{"formula": "zinc-blende SiGe", "sg": "No. 216", "case": "Hg dopant on a Si site (Hg_Si), an ordered alloy, charge -1, spin 1/2, about Cs symmetry", "xc": "PBEsol on HSE06 geometries", "remark": "sensitive to the k-mesh", "spin population summed over all Ge atoms [electrons]": 0.56, "spin population summed over all Hg atoms [electrons]": 0.09, "spin population summed over all Si atoms [electrons]": 0.34}